Simulation summary

When Pt2Ni2Cu3Ru [I4mm] is calculated with r2SCAN-L (remark: doubtful: it includes the strain energy of another functional's geometry), the PtNiCu2–PtNiRu2 mixing energy (P4mm endmembers as reference) is 112.7 meV atom⁻¹.